Computed values

With HSE06 on r2SCAN geometries, we obtain for an In atom (bonded to 4 O and 1 H; to 4 O without the defect; 1.96 Å from the defect) at interstitial H (charge -1; as H on metal; nearest metals In at 1.9 Å, In at 2.0 Å, In at 3.0 Å, Zn at 3.5 Å and Zn at 3.6 Å) in amorphous In-Ga-Zn oxide (In:Ga:Zn = 2:1:3) (remark: such values missed their lab check, which had only other elements; a learned potential made the glass; usually not the lowest form at this charge; includes a lasting rearrangement of the glass) a C_Q (e²qQ/h) of ¹¹⁵In of -186 MHz.